DFT results

crystal & case & method & remark & log₁₀ of the uptake selectivity ratio, TiN(100) over Si$_{3}$N$_{4}$, at 150 °C & log₁₀ of the uptake selectivity ratio, TiN(100) over Si$_{3}$N$_{4}$, at 250 °C \\
\hline
clean TiN(100) slab versus an a-Si$_{3}$N$_{4}$ slab with mixed termination (4.3 NH$_{2}$ + 4.3 NH per nm²) & initial uptake of tricarbonyl(1,3-cyclohexadiene)ruthenium after the inhibitor bis(dimethylamino)dimethylsilane (100 Pa; a full layer wherever it stays), 10 Pa precursor partial pressure & transition-state theory on r2SCAN+rVV10 (no better than guessing on published processes) & this method missed its lab check on sticking probabilities; first steps on ideal surfaces, not a film's selectivity; one patch of a glass that a learned potential made; the slab has a lower form; this approach missed its lab check on selectivity; uptake on TiN(100) is rough & -8.7 & -7.4 \\